Calculated properties

H9 N3 O4 S2 (space group P1) by PBE+D3 => net magnetization 0.0 μ_B/atom